Calculated properties

Calculations on CsO6Ti3 (C2/m, no. 12) with r2SCAN yield an E_form of -3.13 eV/atom.

With HSE06, we obtain for GeInO10TiTl3 (P21/m, no. 11) an E_form of -1.39 eV/atom.

With r2SCAN, we obtain for fcc ruthenium monohydride an E_form of 0.14 eV/atom.

With r2SCAN, we obtain for AgCu2O4Pt (Pnnm, no. 58) an E_form of -0.58 eV/atom.

With r²SCAN+U, we obtain for Cr3O12Tl2 (P21/c, no. 14) an E_form of -1.37 eV/atom.

Calculations on InV3O9 (P-6c2) with r2SCAN yield an E_form of -2.36 eV/atom.

With r2SCAN, we obtain for Ag3F12LaY2 (P3, no. 143) an E_form of -3.39 eV/atom.

Calculations on lithium niobite (P-6m2, no. 187) with r2SCAN yield an E_form of -2.58 eV/atom.

With B3LYP, we obtain for AlBiCu16Ge7S32Zn7 (P-42m, no. 111) an E_form of -0.59 eV/atom.

With r2SCAN, we obtain for Co12Cu2Fe15Ga3 (P4/mmm, no. 123) an E_form of -0.15 eV/atom.

Calculations on CrHgMo6N28Si14 (P-6, no. 174) with r2SCAN yield an E_form of -1.04 eV/atom.

Calculations on AlCo5Th4Y8 (Immm, no. 71) with r2SCAN yield an E_form of -0.14 eV/atom.

Calculations on CGaO2Ti2 (R-3m, no. 166) with r2SCAN yield an E_form of -1.90 eV/atom.

With r2SCAN, we obtain for Cu9GaMg2Sn4Te16 (P-4, no. 81) an E_form of -0.29 eV/atom.

Calculations on Al5Ni4O (P-4m2, no. 115) with r2SCAN yield an E_form of -0.99 eV/atom.

Calculations on As7Hg7P6W (R3, no. 146) with r²SCAN+rVV10 yield an E_form of 0.19 eV/atom.

With r2SCAN, we obtain for GePt3 (Cmcm, no. 63) an E_form of -0.32 eV/atom.

Calculations on AlCl8Ta (C2/m, no. 12) with r²SCAN+rVV10 yield an E_form of -1.71 eV/atom.

With r2SCAN, we obtain for BiBrCa2 (I41/amd, no. 141) an E_form of -1.53 eV/atom.

With r2SCAN, we obtain for BiMg2O6V (Cmcm, no. 63) an E_form of -2.48 eV/atom.

Calculations on Sr3WO6 (P21/c) with r2SCAN yield an E_form of -3.00 eV/atom.

Calculations on Al3Mo6N12Ti (P312, no. 149) with r2SCAN yield an E_form of -0.98 eV/atom.

Calculations on AlBr6Cl2Pa (Pm, no. 6) with r2SCAN yield an E_form of -1.57 eV/atom.

Calculations on Cu2In5NiSn (P4/mbm, no. 127) with r2SCAN yield an E_form of -0.05 eV/atom.

With HSE06, we obtain for YGa8Al7As16 (I-42m) an E_form of -0.54 eV/atom.

With r2SCAN, we obtain for Li6SbAs (I41/amd) an E_form of -0.76 eV/atom.

Calculations on S3SnZr (Pnma, no. 62) with r²SCAN+rVV10 yield an E_form of -1.30 eV/atom.

Calculations on In2Mo5O10 (C2/m, no. 12) (without spin polarization) with r2SCAN yield an E_form of -1.75 eV/atom.

With r2SCAN, we obtain for MnAl30GeO48 (P1) an E_form of -3.10 eV/atom.

With r²SCAN+U, we obtain for BaCu2O4 (Cmmm, no. 65) an E_form of -1.43 eV/atom.

With r2SCAN, we obtain for Gd2Bi4O9 (Ibam) an E_form of -2.09 eV/atom.

Calculations on TaWB2 (Amm2) with r2SCAN yield an E_form of -0.64 eV/atom.